Calculated properties

According to r²SCAN+rVV10, Ba₆Pt₂CuBr₃ in C2/m, #12 has an electric field gradient V_zz at Cu of -2.13 ×10²¹ V/m², an EFG asymmetry parameter η at the Cu site of 0.07, a Cu quadrupolar coupling magnitude of 11.3 MHz and a highest pure quadrupole resonance frequency of copper of 5.66 MHz.